Simulation summary

r²SCAN predicts that AgCuHgSiS4 (space group Pc, No. 7) has a ρ of 5.30 g/cm^3, a formation energy with respect to competing phases of 3 meV/atom and a cohesive energy Ec of 3.41 eV/atom. r2SCAN+rVV10 gives HgGa4Sb4Te (space group I-4) a V/N of 30 Å^3/atom. r²SCAN gives a (110) slab of Ti6ZnSn (space group Pm-3, No. 200) a γ_surf of 1.9 J/m2. r²SCAN gives CuNi3O6 (space group R3, No. 146) a ρ of 6.18 g/cm^3, a formation energy with respect to competing phases of 15 meV/atom, a cohesive energy Ec of 4.45 eV/atom and a N(EF) of 0.22 per eV per atom.